{"compound": "InGa4Al3Se8", "space_group": "P3m1", "system": "Zn substituting for Al (site 1 of 3), 1 in 12", "method": "r2SCAN+D3(BJ)", "substitution energy [eV]": 0.87}
{"compound": "TaNb2WS8", "space_group": "Pmm2", "system": "Sb atom occupying a S lattice site (next to 1 Nb and 2 Ta), sublattice concentration 1/16", "method": "SevenNet-0 (machine-learned potential)", "remark": "doubtful: it includes the strain energy of another functional's geometry", "substitution energy [eV]": 1.20}